First-principles data

We ran DFT (r2SCAN) on the (11-1) surface of HfSi2O6 (C2/c) (ending in O over Si, from the bulk band edges) and found that its EA is 2.50 eV.

When the (001) surface of monoclinic C2 Cr3 Mo2 (C2/m, No. 12) (Cr termination above Mo and, on the other side, Mo termination above C) is calculated with DFT (r2SCAN), the mean E_surf is 2.83 J m-2 and the mean tensile surface stress averaged over in-plane directions is 1.2 N/m.